| formula | case | method | remark | O 1s BE shift (initial state only) vs. mean O BE of the defect-free film [eV] | initial-state O 1s core-level shift (CLS) from the same atom's binding energy in the pristine structure [eV] |
|---|---|---|---|---|---|
| amorphous InGaZnO4 of low density (4.75 g/cm³) | O atom (bonded to 2 In and 1 Ga; 3.94 Å from the defect) at an O vacancy (charge +2; the missing O was bonded to 2 In and 1 Ga; nearest metals Ga at 1.7 Å, In at 2.5 Å, In at 2.7 Å, Zn at 3.1 Å and In at 3.4 Å) | r²SCAN | not checked against measurements; a learned potential made the glass; without the cell's charged background, about 0.2 eV higher per unit of positive charge; with the core hole its sign may differ | 0.29 | -0.14 |